Simulation summary

Calculations on a free-standing (101) slab of tetragonal (P42/nmc) HfO2 with 6 cation layers (indexed on a 3.6 × 3.6 × 5.2 Å cell, bare, doped with 1 Be for Hf and 1 O vacancy per 45 Å² cell, dopants in the outermost cation layer) with one-shot HSE06 on r2SCAN+rVV10 orbitals and geometries (remark: not checked against measurements; the doped film is only metastable) yield a solution energy (taking up wurtzite BeO and giving off monoclinic HfO2) of 0.722 eV per Be.